Calculated properties

With r2SCAN meta-GGA, we obtain for Nb₄Mo₃Fe in Pmmm (remark: metallic, and in good metals electrons carry most of the heat) a Pugh's ratio B/G of 2.58, a longitudinal wave speed c_L of 5.81 km s⁻¹, a v_t of 2.94 km s⁻¹, an average speed of sound of 3.29 km s⁻¹, a Debye temperature of 387 K and a theoretical minimum κ_L of 1.0 W/(m K).